La2AuIn7 [P4mm] by r2SCAN => R at λ = 450 nm 62 %, R at λ = 550 nm 62 %, R at λ = 633 nm 62 %, R at λ = 650 nm 62 %
Sc2Ni4GaSi3 [P-4m2] by r2SCAN => R at λ = 450 nm 41 %, R at λ = 550 nm 43 %, R at λ = 633 nm 46 %, R at λ = 650 nm 50 %
Mn2GaN [P63/mmc] by r2SCAN => R at λ = 450 nm 48 %, R at λ = 550 nm 52 %, R at λ = 633 nm 54 %, R at λ = 650 nm 55 %
ZrNi6Al [P4/mmm] by r2SCAN => R at λ = 450 nm 57 %, R at λ = 550 nm 63 %, R at λ = 633 nm 66 %, R at λ = 650 nm 67 %